DFT results

tetragonal IrPtNi₂Si₂ in P4mm, tetragonal
functional: r2SCAN
lowest Γ-point phonon frequency excluding acoustic modes (imaginary reported as negative): 97.28 1/cm

rhombohedral CdCN₂ in R3̄m, rhombohedral, [112̄0], [11̄00] shear strain component = +2.4%
functional: LDA
lowest Γ-point phonon frequency excluding acoustic modes (imaginary reported as negative): 196.4 1/cm
average high-frequency dielectric constant: 4.710
isotropically averaged refractive index n(λ → ∞): 2.170

triclinic AsSe₅F in P1, triclinic
functional: rVV10
ρ_calc: 4.484 g/cm³
mean nearest-neighbour (NN) spacing: 2.260 angstrom
unit-cell parameter a: 4.100 angstrom
unit-cell parameter b: 5.073 angstrom
unit cell dimension c: 9.108 angstrom
average Se nearest-neighbor distance: 2.413 angstrom

tetragonal YPt₂Zn in P4/mmm, tetragonal
functional: r2SCAN
electronic DOS in a window of about ±0.2 eV centered on the Fermi energy: 0.423 states/eV per atom
mean Fermi velocity ⟨vF⟩: 6.502 10⁵ m/s
polarization-averaged intraband plasma energy: 5.920 eV
bare in-plane plasma frequency ωp,ab: 5.072 eV
unscreened plasma frequency along c: 7.328 eV
(ρλ)_avg over directions: 11.17 10⁻¹⁶ Ω m²

trigonal CdZnSeTe in P3m1, trigonal
functional: Stillinger-Weber (force field)
remark: without LO-TO splitting
ω_max(Γ): 306 1/cm

tetragonal BaZnGa₂Si in I4̄m2, tetragonal
functional: PBEsol
mean atomic volume: 20.8 A^3/atom

hexagonal WN in P6₃mc, hexagonal
functional: PBEsol
remark: without LO-TO splitting
ω_max(Γ): 644 1/cm

KHCl2 in I4/mcm
functional: HSE06
theoretical band-gap energy: 6.89 eV

hexagonal Y₃RhAl₃Ge₂ in P6̄2m, hexagonal
functional: r2SCAN
formation energy from the elements: -0.97 eV atom⁻¹

rhombohedral Zn₃CdO₈ in R3̄, rhombohedral
functional: PBEsol
harmonic average of the effective mass of holes over crystal directions: 1.125 mₑ
GH: 57.09 GPa
polycrystalline Young's modulus (Hill): 151.7 GPa
frequency of the highest optical mode at Γ in the computed cell: 858.0 1/cm
enthalpy of mixing ΔH_mix from the Pa3̄ end members ZnO₂ and CdO₂: 19.82 meV/atom
VRH Poisson's ratio: 0.329

trigonal Pt₂ZrS₄Te₂ in P3m1, trigonal
functional: rVV10
C33: 39.47 GPa
C44: 18.79 GPa
VRH Poisson's ratio: 0.244

tetragonal LaRuIn₅ in P4/mmm, tetragonal
functional: PBEsol
lowest Γ-point phonon frequency excluding acoustic modes (imaginary reported as negative): 66.07 1/cm
ρph(300 K) in the ab plane: 16.15 μΩ·cm
ρph(300 K) along c: 18.71 μΩ·cm
electron-phonon interaction constant lambda: 0.271
electronic mean free path at T = 300 K: 10.45 nm